First-principles data

ordered Sn0.5Ge2.5Pb in R3m
functional: r2SCAN+SOC
volume: 29.2 Å³ per atom

Ti2CSi MAX phase, +0.5% equibiaxial strain in (0001)
functional: HSE06 hybrid DFT
volume: 12.8 Å³ per atom

Zr2Al in I4/mcm
functional: HISS
calculated band gap: 0.00 eV
experiment: Zr2Al (phase not stated): band gap 0 eV (metallic, no gap)

Ti3MoIr2 in Cmmm
functional: PET-MAD-S 1.6 (machine-learned potential)
remark: without LO-TO splitting
highest zone-center phonon: 288 cm⁻¹

Sr4OSe3 in P4/mmm
functional: r2SCAN+D3(BJ)
lowest optical phonon at the zone centre (negative if imaginary): -132.4 cm⁻¹
mean electronic relative permittivity: 4.553
long-wavelength refractive index (mean over directions): 2.134
birefringence (extraordinary less ordinary index): -0.013

Na2SrSbF in P4/mmm
functional: r2SCAN meta-GGA
volume: 23.3 Å³ per atom

InAg2Bi in Pmmn
functional: AM05
density of states within about 0.2 eV of the Fermi level: 0.361 states/eV per atom

zinc pyroarsenate (Zn2As2O7) in C2/c
functional: DFT (PBEsol)
volume: 12.4 Å³ per atom